Calculated properties

RbSeS$_4$ (P$\bar{1}$, No. 2) by AFQMC on cohesion (against r²SCAN+rVV10) => cohesive energy correction ΔE$_{coh}$ from AFQMC -0.10 eV per atom
Ga$_2$GeTe (I$\bar{4}$2d, No. 122) by AFQMC on cohesion (against r²SCAN+rVV10) => cohesive energy correction ΔE$_{coh}$ from AFQMC -0.07 eV per atom
MgIn$_2$GeN$_4$ (I$\bar{4}$, No. 82) by AFQMC on cohesion (against r²SCAN) => cohesive energy correction ΔE$_{coh}$ from AFQMC 0.09 eV per atom
BeSO4 (I-4) by AFQMC on cohesion (against r²SCAN) => cohesive energy correction ΔE$_{coh}$ from AFQMC -0.08 eV per atom
CsCu$_2$P (cesium copper phosphide) (I4$_1$/amd, No. 141) by AFQMC on cohesion (against r²SCAN+rVV10) => cohesive energy correction ΔE$_{coh}$ from AFQMC -0.27 eV per atom
chalcopyrite-type CuPN$_2$ by AFQMC on cohesion (against r²SCAN) => cohesive energy correction ΔE$_{coh}$ from AFQMC 0.01 eV per atom
ZnInAsTe (R3m, No. 160) by AFQMC on cohesion (against r²SCAN+rVV10) => cohesive energy correction ΔE$_{coh}$ from AFQMC -0.13 eV per atom
lithium scandate (I4$_1$/amd, No. 141) by AFQMC on cohesion (against r²SCAN) => cohesive energy correction ΔE$_{coh}$ from AFQMC -0.04 eV per atom